Computed values

atomic H adsorbed on bare NiSi(010), in the setting Pnma, whose b is the shortest axis (at an adsorbate coverage of 0.89 per square nanometre) was studied in RPA@PBEsol//r2SCAN+rVV10 (remark: not checked against measurements; the thin slab distorts; the surface is metastable, as it has a lower form), where its adsorption energy (negative if bound) equals -2.89 eV.